Mn2RuSi in #216 | HISS | net magnetization: 2.01 Bohr magnetons per atom
Ce3InN in Pm-3m | DFT-HSE06 | net magnetization: 0.64 Bohr magnetons per atom
Al3Fe4In3Mn2 in #139 | HISS | net magnetization: 1.63 Bohr magnetons per atom
Br3FK2V in #71 | DFT-HSE06 (remark: not the ground state) | net magnetization: 0.43 Bohr magnetons per atom
CrO2Sn in #194, under biaxial strain of -0.75% in the (11-20) plane | optB88-vdW+U | net magnetization: 0.75 Bohr magnetons per atom
Ba2IrO6Zn in #225, under biaxial strain of +2% in the (001) plane | DFT-PBEsol (remark: not the ground state) | net magnetization: 0.27 Bohr magnetons per atom
Ba2CrSbO6 in Fm-3m, +1.5% biaxial strain in the (111) plane, other dimensions held | PBE0 | net magnetization: 0.30 Bohr magnetons per atom
BaFeO6Se in #149 | DFT-r2SCAN (remark: doubtful) | net magnetization: 0.22 Bohr magnetons per atom
SrMnGe in P4/nmm | DFT-PBEsol | net magnetization: 0.72 Bohr magnetons per atom
FeNbV in #74, +2.4% (010) biaxial strain, out-of-plane dimension fixed | BLYP | net magnetization: 0.26 Bohr magnetons per atom
Co2TeY2 in #187 | DFT-PBEsol | net magnetization: 0.12 Bohr magnetons per atom
Fe2B (iron hemiboride) in #12 | WC | net magnetization: 1.33 Bohr magnetons per atom; vs lab value: Fe2B (Al2Cu type, I4/mcm): saturation moment per atom = 1.28 μB (bulk magnetic measurements)